Computed values

compound	space group	method	atomic volume [A^3/atom]
K$_{2}$Co$_{3}$O$_{6}$	#1	r2SCAN+U+rVV10	13.4
Gd$_{3}$BrCl$_{5}$	#164	r2SCAN+rVV10	26.5
sodium lutetium tetrafluoride (NaLuF$_{4}$)	#141	r2SCAN	12.5
La$_{2}$MnI	#227	PBE	32.6
PdRuF7	P21	r2SCAN+rVV10	13.7
Sr2Mn(PO4)(P2O7)	P21/c	r2SCAN+U	12.7
Mn$_{2}$TlAsTe	#156	r2SCAN+rVV10	26.5
BaCaF4	P4/mmm	r2SCAN	16.5
NaTeO$_{2}$Cl	#63	r2SCAN+U	16.9
Cs$_{2}$MnF$_{5}$	#5	r2SCAN+U+rVV10	18.4
orthorhombic antiperovskite Ba$_{3}$SiO	-	PBE	31.2
LuMn$_{2}$P$_{2}$	#139	r2SCAN	14.1
Na3Mn2O5	P-1	r2SCAN+U	10.7
barium monoferrite (BaFe2S4)	I4/m	r2SCAN	23.0
TbPt2Ge (terbium platinum germanide)	Pnma	PBE	18.7
Tb$_{2}$PdAl$_{3}$	#166	PBE	19.8